{"compound": "CaTiTeO6", "space_group": "Pna21", "system": "(110) surface", "method": "r2SCAN", "surface energy per unit area [J/m²]": 1.2}
{"compound": "Ba4Ir4KO24Sr3Ta4(211)", "space_group": "P-43m, #215", "method": "r2SCAN", "surface energy per unit area [J/m²]": 1.6}
{"compound": "fluorite-type PtGa2", "space_group": "Fm-3m", "system": "(110) surface", "method": "r2SCAN", "surface energy per unit area [J/m²]": 1.1}
{"compound": "Ho3Pt2", "space_group": "P4/mbm", "system": "(310) surface", "method": "r2SCAN", "surface energy per unit area [J/m²]": 1.2}
{"compound": "AgHgMgS4Tl(103)", "space_group": "I-4, #82", "method": "r2SCAN", "remark": "perhaps lowered by a distortion", "surface energy per unit area [J/m²]": 0.4}
{"compound": "S2TlY(0001)", "space_group": "R-3m, #166", "method": "r2SCAN+rVV10", "surface energy per unit area [J/m²]": 0.3}
{"compound": "NiSc(101)", "space_group": "Cmcm, #63", "system": "without spin polarization", "method": "r2SCAN", "surface energy per unit area [J/m²]": 1.5}
{"compound": "Al2Ni3Si3(10-14)", "space_group": "R-3m, #166", "system": "without spin polarization", "method": "r2SCAN", "surface energy per unit area [J/m²]": 1.5}